Computed values

When a pair made of vanadium incorporated on the silicon sublattice and magnesium incorporated on the silicon sublattice in 4H-SiC (4H polytype, charge +1, spin 1, on the hexagonal site of Si and the quasi-cubic site of Si, about Cs symmetry, nucleus: Si with 4 C at 1.84 to 1.88 Å, 1.84 Å from the atom with the most spin, mean of 2 alike) is calculated with hybrid DFT (HSE06) (remark: the isotropic part lacks core polarization), the principal ²⁹Si hyperfine value (smallest in size) is 13.8 MHz, the principal ²⁹Si hyperfine value (middle in size) is 14.0 MHz and the principal ²⁹Si hyperfine value (largest in size) is 14.6 MHz.